First-principles data

According to WC, ordered Mg<sub>0.125</sub>Zn<sub>0.875</sub>S<sub>0.125</sub>Se<sub>0.875</sub> (space group P3m1) has a hole conductivity effective mass (directional harmonic mean) of 0.352 m_0.
According to HSEsol, Al4GaP3Se3 (space group Pmm2) has a hole conductivity effective mass (directional harmonic mean) of 0.734 m_0, a Hill-averaged shear modulus G<sub>H</sub> of 34.58 GPa, an E<sub>Hill</sub> of 87.33 GPa, a maximum phonon frequency at Γ (simulation cell) of 467.2 cm^-1, a ΔH<sub>mix</sub> relative to Ga<sub>5</sub>P<sub>3</sub>Se<sub>3</sub> (Pmm2) and Al<sub>5</sub>P<sub>3</sub>Se<sub>3</sub> (Pmm2) of -9.795 meV per atom and a VRH Poisson's ratio of 0.263.
According to LDA, InAlTe<sub>3</sub> (space group Cmc2<sub>1</sub>) has a hole conductivity effective mass (directional harmonic mean) of 0.391 m_0, a Hill-averaged shear modulus G<sub>H</sub> of 9.00 GPa, an E<sub>Hill</sub> of 24.53 GPa and a VRH Poisson's ratio of 0.363.
At the r2SCAN+rVV10 level, ordered Ga<sub>0.625</sub>Al<sub>0.375</sub>P (space group R3m) shows a hole conductivity effective mass (directional harmonic mean) of 0.326 m_0.
According to vdW-DF2, ordered Al<sub>0.5</sub>In<sub>0.5</sub>GaS<sub>2</sub>Se (space group P1) (remark: doubtful: the gap is so narrow that the bands may be inverted) has a hole conductivity effective mass (directional harmonic mean) of 1.107 m_0.
At the PBEsol level, Mg<sub>4</sub>CdZnO<sub>6</sub> (space group P-3m1) shows a hole conductivity effective mass (directional harmonic mean) of 1.232 m_0, a Hill-averaged shear modulus G<sub>H</sub> of 89.02 GPa, an E<sub>Hill</sub> of 225.4 GPa, a C<sub>11</sub> of 289.8 GPa and a C<sub>12</sub> of 96.96 GPa.
At the r2SCAN+D4 level, ordered BaSe<sub>0.2</sub>S<sub>0.6</sub>Te<sub>0.2</sub> (space group Cm) (remark: doubtful) shows a hole conductivity effective mass (directional harmonic mean) of 0.593 m_0.
According to LDA, Na<sub>3</sub>Ba<sub>3</sub>AsSb<sub>2</sub> (space group P-62m) has a hole conductivity effective mass (directional harmonic mean) of 0.215 m_0.
At the HSE06 level, SbGa<sub>2</sub>Al<sub>3</sub>As<sub>6</sub> (space group P3m1) (remark: doubtful: the gap is so narrow that the bands may be inverted) shows a hole conductivity effective mass (directional harmonic mean) of 0.573 m_0.
At the PBEsol level, BaSrPCl (space group R3m) (remark: doubtful) shows a hole conductivity effective mass (directional harmonic mean) of 0.838 m_0.
According to PBEsol, PbCdTe2 (space group Pmc21) has a hole conductivity effective mass (directional harmonic mean) of 0.434 m_0.
At the MS0 level, Rb2BiSbO4 (space group C2) shows a hole conductivity effective mass (directional harmonic mean) of 2.303 m_0.